[r2SCAN] monoclinic As₂PdY in C2/m, neutral As vacancy (4-fold site), 32-atom cell, from the pure elements (remark: doubtful: the cells may differ in a second way, such as a distortion that only some of them made, so their differences needn't come from the stated change): defect formation energy = 1.51 eV
[r2SCAN] tetragonal Ru₃Ta₂ in I4/mmm, neutral Ru vacancy (next to 6 Ru and 8 Ta), 25-atom cell: mean outward shift of the defect site's first shell of neighbours = -0.033 Å, largest shift of a host atom = 0.073 Å
[PBEsol] AlSiTa, (0001)-oriented film, about 11 Å thick: work function = 4.06 eV
[DD-r2SCANH] rhombohedral Al₄NP₃ in R3m: theoretical widest gap near the Fermi level = 1.590 eV, theoretical gap between filled and empty levels = 1.590 eV